DFT results

| Crystal | Method | Remark | Δ_rH(298 K) [eV] |
|---|---|---|---|
| reaction Ru(C2H5)Cp(CO)2(g) + 19/2 O2(g) → Ru(s) + 7 CO2(g) + 2 CO(g) + 5 H2O(g) | CCSD(T) with measured sublimation enthalpies | - | -41.42 |
| gas-to-solid reaction forming one Mo(s) from MoCl5(g) and 5/2 SiH4(g), with 5/2 SiCl2(g) and 5 H2(g) as by-products | CCSD(T) with measured sublimation enthalpies | - | -1.07 |
| reaction 1/2 [RhCl(CO)2]2(g) → Rh(s) + 1/2 Cl2(g) + 2 CO(g) | ωB97M(2) with measured sublimation enthalpies | the same calculation in ωB97M-V missed its lab check | 2.09 |